DFT results

Within LDA on r2SCAN+rVV10 geometries, an unsupported 6-cation-layer Hf0.5Zr0.5O2 (001) slab cleaved from the antipolar Pbca phase (indexed on a 10.0 × 5.2 × 5.1 Å cell, Hf and Zr in alternate planes, bare, doped with 1 Ti for Hf per 53 Å² cell, dopants in the second cation layer) (remark: not checked against measurements; includes a lasting rearrangement of the host) is found to have a solution energy relative to rutile TiO2 and monoclinic HfO2 of 0.338 eV per Ti and a change in E_vac(dopant side) − E_vac(far side) due to doping of 0.71 eV.